Calculated properties

According to r2SCAN meta-GGA, a Zr-for-Ta substitution (site 1 of 2) in monoclinic Ta$_{4}$NbVC$_{4}$ (No. 12) (x_Zr = 12.5%) has an a-axis length of 14.89 Å, a unit-cell parameter b of 3.138 Å, a cell parameter along the c axis of 5.431 Å, an average distance from the impurity site to the 3 nearest atoms of 2.253 Å and a volumetric strain based on volume per atom of 1.545 %.

At the DFT (PBE) level, Ga substituting for Sn in Cu2ZnSnS4 (I-4) (1 in 4) shows an a-axis length of 5.435 Å, a cell parameter along the c axis of 10.93 Å, an average distance from the impurity site to the 4 nearest atoms of 2.344 Å and a volumetric strain based on volume per atom of -1.586 %.